A surface W atom (bonded to H and 10 W, and to 2 C of the adsorbate; 0.1 Å above the adsorbate-free surface's top heavy atom) beside reacted EtI (split into C2H5 (on W) and I (on W)) on adsorbate-free W (110) facet (coverage 0.88 per nm²) was studied in r2SCAN+rVV10 (remark: other products may be lower), where its W–H bond length equals 2.01 Å, its smallest bond length d(W–W) equals 2.72 Å, its upper end of the W–W bond-length range equals 3.18 Å, its shortest W–C_ads bond distance equals 2.41 Å and its maximum W–C bond distance to the adsorbate equals 2.52 Å.